First-principles data

* Ag2GaBO4 (space group I-4): BLYP mean atomic volume 12.1 Å³ per atom
* HgSSe2Zn2 (010) (space group #8), 8.0 Å thin film: WC calculated smallest valence-to-conduction band gap at the same k-point 1.687 eV
* MoNb2Zn (110) (space group #123), 9.2 Å thin film: rev-vdW-DF2 N(E) within ~0.2 eV of EF 0.808 states/eV per atom
* O3Te (space group #167), Ta_{Te} defect, 25% Ta-doped: mBEEF net μ_spin per cell 1 Bohr magnetons, largest single-site spin moment (m_max) 0.134 Bohr magnetons
* Ag3GeSi2Y3 (space group #157), As_{Si} defect, substitution level 1/6: hybrid DFT (HSE06) N(E) within ~0.4 eV of EF 0.151 states/eV per atom
* Nb3Mo2Ru (space group Cmmm): DFT (r2SCAN) mean atomic volume 16.4 Å³ per atom
* Ga4Al2P3Sb3 (space group P3m1), Si substituting for Ga (site 2 of 4), 1 in 12: r²SCAN+SOC (remark: doubtful) substitution energy 1.24 eV
* Hf2MoPd (110) (space group #123), 9.3 Å thin film: DFT (LDA) WF 4.51 eV
* GeMn3 (space group #194): DFT (PBEsol) lattice parameter a 5.084 angstrom, unit cell dimension c 4.104 angstrom; vs expt.: a = 5.347 Å (D0_19, composition Mn3.4Ge)
* AgAlTe2 (space group I-42d), P substituting for Ag, 1 in 8: hybrid DFT (HSE06) calculated maximum gap around the Fermi energy 1.517 eV, calculated highest occupied to lowest unoccupied eigenvalue gap 1.517 eV; vs expt.: undoped AgAlTe2 (chalcopyrite, I-42d): band gap 2.2 eV
* Bi3InTe6 (space group Cmc21): hybrid DFT (HSE06) E_form -0.19 eV per atom
* Au2Pd8Te (100) (space group #12), 13.7 Å thin film: DFT (PBEsol) calculated energy gap 0.00 eV